Calculated properties

We ran transition-state theory on rev-vdW-DF2//r2SCAN+rVV10 (no better than guessing on published processes) on the initial uptake of MoCl5 after the inhibitor butanethiol (100 Pa; a full layer wherever it stays) on wurtzite CoO(0001) with 5.7 bridging OH per nm² (a model of cobalt's native oxide) versus amorphous SiO2 with 4.1 OH per nm² (precursor at 10 Pa) (remark: this method missed its lab check on sticking probabilities; first steps on ideal surfaces, not a film's selectivity; one patch of a glass that a learned potential made; the slab has a lower form; this approach missed its lab check on selectivity; this method nearly closes the oxide's gap; uptake on SiO2 may be too low; uptake on oxidised Co is rough) and found that its log10 of the uptake rate on oxidised Co over that on SiO2 (250 °C) is -17.9 and its log10 of the uptake rate on oxidised Co over that on SiO2 (400 °C) is -13.8.